First-principles data

Task: estimate the r²SCAN result for AlAu₄Y₅ (space group P4/mmm).
Answer: calculated band gap including spin-orbit coupling 0.00 eV

Task: estimate the r²SCAN result for Mg3CuSn (space group Pmma).
Answer: calculated band gap including spin-orbit coupling 0.00 eV